First-principles data

## tetragonal ZrBaN<sub>2</sub> (No. 129), under an applied pressure of 12 GPa
BLYP results
remark: without LO-TO splitting
maximum zone-center phonon frequency (no LO-TO splitting): 734 1/cm

## Ag10InSn (C2/m), +3% biaxial strain in the (001) plane
PBEsol results
remark: without LO-TO splitting
maximum zone-center phonon frequency (no LO-TO splitting): 166 1/cm

## At2Br (C2)
r2SCAN+D3(BJ) results
remark: without LO-TO splitting
maximum zone-center phonon frequency (no LO-TO splitting): 163 1/cm

## trigonal VNb<sub>2</sub>TaC<sub>4</sub> (No. 156)
r²SCAN results
remark: without LO-TO splitting
maximum zone-center phonon frequency (no LO-TO splitting): 702 1/cm

## SnSiS2Se2 (C2)
PET-OMat-S (machine-learned potential) results
remark: without LO-TO splitting
maximum zone-center phonon frequency (no LO-TO splitting): 505 1/cm

## orthorhombic Ca<sub>4</sub>SSe<sub>3</sub> (No. 65), (001) in-plane biaxial strain of -3.6%, no out-of-plane cell relaxation
PBEsol results
remark: without LO-TO splitting
maximum zone-center phonon frequency (no LO-TO splitting): 287 1/cm

## tetragonal AgLaMg<sub>4</sub> (No. 123)
HISS results
remark: without LO-TO splitting
maximum zone-center phonon frequency (no LO-TO splitting): 244 1/cm

## rhombohedral Al<sub>3</sub>WTi<sub>2</sub> (No. 166)
SevenNet-l3i5 (machine-learned potential) results
remark: without LO-TO splitting
maximum zone-center phonon frequency (no LO-TO splitting): 579 1/cm

## Heusler AlCo<sub>2</sub>Ta, (001) biaxial strain, ε = -2.25%
optB88-vdW results
remark: without LO-TO splitting
maximum zone-center phonon frequency (no LO-TO splitting): 322 1/cm

## C (R-3m), +3.6% uniaxial strain along [0001]
vdW-DF-C09 results
remark: doubtful: the k-mesh, or the interpolation on it, may be too coarse; without LO-TO splitting
maximum zone-center phonon frequency (no LO-TO splitting): 1608 1/cm
expt.: unstrained C (diamond, Fd-3m): highest zone-centre phonon = 1332 cm⁻¹ (single crystal, T2g, Raman)

## tetragonal HgNa<sub>2</sub>Se<sub>2</sub> (No. 139)
PBEsol results
remark: without LO-TO splitting
maximum zone-center phonon frequency (no LO-TO splitting): 257 1/cm

## tetragonal SnPb<sub>3</sub>S<sub>4</sub> (No. 123)
PBEsol results
remark: without LO-TO splitting
maximum zone-center phonon frequency (no LO-TO splitting): 223 1/cm